| crystal | system | theory | remark | result |
|---|---|---|---|---|
| a-InGaZnO₄ (low density, 4.75 g/cc) | O atom (bonded to 1 In and 2 Zn; 3.29 Å from the defect) at interstitial H (charge -1; as a hydroxyl; nearest metals Zn at 2.6 Å, Zn at 2.6 Å, In at 2.7 Å, Ga at 2.8 Å and Ga at 3.1 Å) | HSE06 on r²SCAN geometries | such values missed their lab check; a learned potential made the glass; metals trap two of the electrons, and in HSE06 such forms are almost never as stable as charge +1 | quadrupole coupling C_Q of ¹⁷O 5.55 MHz |
| the aqueous cleavage of the Si-O bond of Si(OH)2-O in the ring Si(OH)2O(SiH2O)2 (a cluster model of strained SiO2) by H3PO4 | 3 further explicit waters, etchant at 1 mol/L, associative path | ωB97M-V/SMD//B3LYP-D4 | this method missed its lab check | electronic energy of the product complex relative to the separated reactants -57.6 kJ/mol |